{"formula": "LiNbO3-type magnesium titanate", "case": "aluminum at the titanium position, in the growth that favours it most", "xc": "r2SCAN with HSE06 band edges", "remark": "further charges may be stable", "E_form at the VBM (q = 0) [eV]": 1.91, "E_form at the VBM (q = -1) [eV]": 3.23}
{"formula": "Cu2O", "sg": "Pn-3m", "case": "Mg on Cu's site next to Mg on Cu's site", "xc": "r²SCAN", "binding energy (energy released on pairing) for (Mg_Cu–Mg_Cu)^•• from Mg_Cu^• + Mg_Cu^• [eV]": 0.03}
{"formula": "monoclinic K2Mg(CO3)2·4H2O", "sg": "P21/c, #14", "case": "(10-1) face, H-terminated, with H, O2H2, O and KC beneath, from the bulk band edges", "xc": "HSE", "EA [eV]": -0.3}
{"formula": "monoclinic Cu2Mn3O8", "sg": "C2/m, #12", "case": "(100) face, Cu-terminated, with 2 O beneath, from the bulk band edges", "xc": "r2SCAN+U", "EA [eV]": 5.6}